Task: estimate the PBEsol result for a neutral tellurium antisite on the cadmium site in CdHg3Se3Te (space group R3m) (supercell size: 32 atoms) (remark: doubtful).
Answer: net spin moment of the cell 0.250 μB and largest spin moment on one atom 0.081 μB

Q: What does WC give for a (100)-oriented surface of TaNbPd (space group P4/nmm) (8.2 Å thick)?
A: The density of states within about 0.2 eV of the Fermi level is 0.933 states/eV per atom.

Task: estimate the PET-OMat-S (machine-learned potential) result for Cu4Al (space group I4/m).
Answer: energy of formation -0.15 eV/atom

Task: estimate the PBEsol result for Ba4Pd8As4Bi3Sb (space group Amm2) (remark: doubtful: it relaxed to a cell whose proportions differ from the given one's by over 8%).
Answer: energy of formation -0.73 eV/atom

Q: What does LDA give for a neutral germanium-site vacancy (site 3 of 5) in Zr4AlGe7 (space group C2) (48-atom supercell, referenced to the pure elements) (remark: doubtful: it includes the strain energy of another functional's geometry)?
A: The defect formation energy is 1.82 eV.

Q: What does HSE06 give for a (10-11)-oriented surface of Mo3N2 (space group R-3m) (4.9 Å thick)?
A: The work function is 4.50 eV.

Q: What does r2SCAN give for Cs6AgAu3I2 (space group C2)?
A: The volume is 53.1 Å³/atom.

Task: estimate the GAM result for the (10-10) surface of Ti3MoRh2 (space group P-3m1) (11.3 Å film).
Answer: density of states within about 0.2 eV of the Fermi level 0.693 states/eV per atom

Q: What does rVV10 give for a sheet of InRhF6 (space group C2/m) (1 layer)?
A: The energy of formation is -2.00 eV/atom.

Q: What does optB88-vdW give for a (100)-oriented surface of YFe2Ge2 (space group I4/mmm) (7.9 Å thick)?
A: The net moment is 0.56 μB/atom.

Q: What does PBEsol give for a neutral Zn vacancy (next to 2 Ag, 2 Hf and 7 Zn) in HfAgZn14 (space group Amm2) (32-atom cell, from the pure elements)?
A: The defect formation energy is 0.86 eV.

Q: What does BEEF-vdW give for NiSe6F2 (space group C2/m) (remark: doubtful: it includes the strain energy of another functional's geometry)?
A: The energy of formation is -0.49 eV/atom.

Task: estimate the PBEsol result for a (11-20)-oriented surface of CsSnSbBr6 (space group P312) (3.7 Å thick).
Answer: surface energy 0.15 J/m2

Q: What does MACE-MPA-0 (machine-learned potential) give for Y6Rh5Ga (space group Immm)?
A: The volume is 20.8 Å³/atom.

Task: estimate the optB88-vdW result for a neutral gallium-site vacancy (site 1 of 3) in Sc4PdGa3 (space group Pmm2) (supercell size: 32 atoms).
Answer: density of states within about 0.4 eV of the Fermi level 0.863 states/eV per atom

Q: What does HSE12s give for a barium-for-lanthanum substitution in LaYIrZn (space group F-43m) (substitution level 1/8)?
A: The density of states within about 0.4 eV of the Fermi level is 0.469 states/eV per atom.

Task: estimate the r2SCAN+rVV10 result for the (110) surface of Ti2WRh (space group P4/mmm) (8.7 Å film).
Answer: work function 4.57 eV

Task: estimate the N12 result for the (100) surface of LiFeN (space group Pmn21) (5.7 Å film) (remark: doubtful: it includes the strain energy of another functional's geometry).
Answer: surface energy 1.76 J/m2

Task: estimate the r2SCAN result for a (10-10)-oriented surface of CaCu2Ge (space group P6_3/mmc) (10.7 Å thick).
Answer: work function 3.24 eV

Q: What does HSE12s give for a neutral S vacancy (next to 3 Al and 1 Ga) in a sheet of GaAlS3 (20-atom cell)?
A: The calculated widest gap near the Fermi level is 2.963 eV and the calculated gap between filled and empty levels is 2.963 eV.

Task: estimate the SevenNet-0 (machine-learned potential) result for FeNiPt5 (space group Imm2).
Answer: bulk modulus 219 GPa

Task: estimate the r2SCAN+rVV10 result for Zr substituting for V in Sc2VAlO6 (space group R3) (1 in 4).
Answer: net spin moment of the cell 7 μB and largest spin moment on one atom 1.788 μB

Task: estimate the PBEsol result for a chromium-for-copper substitution in a sheet of CuGeO3 (substitution level 1/6).
Answer: net spin moment of the cell 7 μB

Task: estimate the r2SCAN+SOC result for a neutral hafnium-site vacancy (15-fold site) in Hf10PtSb5 (space group C2) (supercell size: 32 atoms).
Answer: density of states within about 0.4 eV of the Fermi level 0.649 states/eV per atom

Task: estimate the HSE06 result for a (100)-oriented surface of Hf2Nb2CN2 (space group Imm2) (6.6 Å thick).
Answer: density of states within about 0.2 eV of the Fermi level 0.404 states/eV per atom

Task: estimate the PBEsol+DMFT result for a neutral aluminum-site vacancy (site 4 of 6) in CoAl11 (space group P-3m1) (supercell size: 48 atoms).
Answer: largest lasting moment of a d shell in the paramagnet 0.344 μB and largest instantaneous moment of a d shell 1.372 μB

Q: What does HSE06 give for a (010)-oriented surface of Pb3SSe2 (space group C2/c) (19.2 Å thick) (remark: doubtful: it includes the strain energy of another functional's geometry)?
A: The surface energy is 0.37 J/m2.

Q: What does SCAN+rVV10 give for an indium-for-aluminum substitution in WAlO4 (space group C2/m) (substitution level 1/8) (remark: doubtful: the cells may differ in a second way, such as a distortion that only some of them made, so their differences needn't come from the stated change)?
A: The calculated widest gap near the Fermi level is 1.355 eV and the calculated gap between filled and empty levels is 1.355 eV.

Q: What does r2SCAN give for Pd substituting for Au (14-fold site) in Mg4Au3Cu (space group R-3m) (1 in 12)?
A: The substitution energy is -0.25 eV.

Q: What does HSE06 give for Al3Ga3NP3As2 (space group Pm)?
A: The calculated band gap is 0.75 eV.

Q: What does r2SCAN give for P substituting for N (next to 6 Hf) in Hf3ZrCN2 (space group R3m) (1 in 8)?
A: The lattice constant a is 3.277 Å, the lattice constant c is 32.04 Å, the mean distance from the doped site to its 6 nearest neighbours is 2.445 Å and the change in volume per atom is 3.262 %.

Task: estimate the AM05 result for Pt substituting for Ni in TiNiP (space group Pnma) (1 in 8).
Answer: density of states within about 0.4 eV of the Fermi level 0.668 states/eV per atom